Calculated properties

Crystal & System & Functional & Remark & Average angle between the molecular tails and the surface normal [deg] \\
\hline
clean rutile SnO$_2$(110) & ordered monolayer of the carboxylic acid C13H10O2 (R-COOH → RCOO* + H*, R = biphenyl-4-yl, H* on a surface anion), 3.11 × 10¹⁴ molecules/cm², 2 per cell & rev-vdW-DF2 & this kind of calculation missed its lab check; sensitive to the slab's thickness; such tilts were far too large & 42 \\
uncoated RuAl(110) substrate & ordered monolayer of the thiol C4H10S (R-SH → RS* + ½ H2, R = butyl), 3.19 × 10¹⁴ molecules/cm², 2 per cell & rev-vdW-DF2 & this kind of calculation missed its lab check; r2SCAN+rVV10's magnetism here may be an artefact; such tilts were far too large & 63.5 \\
clean monoclinic HfO$_2$(-111) & ordered monolayer of the carboxylic acid C7HF5O2 (R-COOH → RCOO* + H*, R = pentafluorophenyl, H* on a surface anion), 3.44 × 10¹⁴ molecules/cm², 3 per cell & rev-vdW-DF2 & this kind of calculation missed its lab check; such tilts were far too large & 10.7 \\
bare AlN(10-10) & ordered monolayer of the phosphonic acid C7H9O3P (R-PO(OH)2 → RPO3H* + H*, R = benzyl, H* on a surface anion), 4.32 molecules per nm², 2 per cell & rev-vdW-DF2 & this kind of calculation missed its lab check; such tilts were far too large; protons moved, so the layer isn't quite the equation's product; the molecules pull a cation off the surface, and may etch it & 29.5 \\